First-principles data

Compound, Symmetry, System, Functional, Result
CoFe3Ni2, P4/mmm, +1% biaxial strain in the (001) plane, SevenNet-0 (machine-learned potential), "energy relative to the unstrained cell 1.072 meV/atom; mean in-plane stress, positive in tension 1.458 GPa"
La2ScLuO6, Pm, +1% uniaxial strain along [001], DFT (PBE), longest distance from Sc to its first shell of neighbours 2.046 Å; mean transverse strain -0.312 %